formula, case, functional, remark, result
reaction Ru(CH2CHCHCH2)(PhEt)* → Ru(cyclo[C(CHCH3)CHCHCHCHCH])(CH2CHCHCH2)* + H* on Ru(10-11), PhEt: ethylbenzene, rev-vdW-DF2, "this method missed its lab check; an adsorbate's ring lies on the surface, and has nearly left its metal", activation barrier from the adsorbed reactant 0.59 eV
the reaction N2H4* → NH2NH* + H* on Ir(111) precovered with 1.9 acac per nm², "1.61 nm² cell, acac: acetylacetonate", rev-vdW-DF2, this method missed its lab check on clean surfaces' barriers, activation barrier from the adsorbed reactant 0.67 eV; reverse activation barrier from the separately adsorbed products 0.75 eV
Zn(C2H5)2* dissociation to Zn(C2H5)* + C2H5* on C2H5-precovered Mo(110) (3.6 C2H5 nm⁻²), 1.12 nm² cell, rev-vdW-DF2, "this method missed its lab check on clean surfaces' barriers; the layer rearranges into a higher form than its reference, and a lower one may exist; an adsorbed state may be short-lived", activation barrier from the adsorbed reactant 0.04 eV